[r2SCAN+rVV10] orthorhombic K₂CuVS₄ in Fddd, no. 70: phonon free energy at 50 K = 37 meV atom⁻¹, phonon free energy at 100 K = 33 meV atom⁻¹, phonon free energy at 200 K = 14 meV atom⁻¹, phonon free energy at 298 K = -15 meV atom⁻¹, phonon free energy at 600 K = -145 meV atom⁻¹, phonon free energy at 1000 K = -376 meV atom⁻¹
[HSE06 + spin-orbit coupling] tetragonal SrSnTe₂ in P4/mmm, no. 123, mobile holes (h⁺): (S²σ/τ)_max at T = 300 K = 15 ×10¹⁰ W/(m K² s), (S²σ/τ)_max at T = 600 K = 44 ×10¹⁰ W/(m K² s), (S²σ/τ)_max at T = 900 K = 86 ×10¹⁰ W/(m K² s)
[r2SCAN] Pt4SeS3 in P-4m2: hole Fröhlich polaron binding energy = 3 meV, electron Fröhlich polaron binding energy = 3 meV
[r2SCAN+rVV10] Ti(IO3)4 in P-1: energy above the convex hull = 0.0 meV atom⁻¹, cohesive energy (E_coh) = 3.49 eV per atom, volumetric mass density = 5.03 g/cm3, formation enthalpy with spin-orbit coupling = -0.830 eV per atom [measured: Ti(IO3)4 (phase not stated): density 4.08 g/cm³ (305 K, pycnometry)]